Computed values

1. FeCo₃ (Cmmm, #65): WC heat of formation 0.0 eV/atom
2. PtCu₂ (Immm, #71): PBE cell volume per atom 13 Å³/atom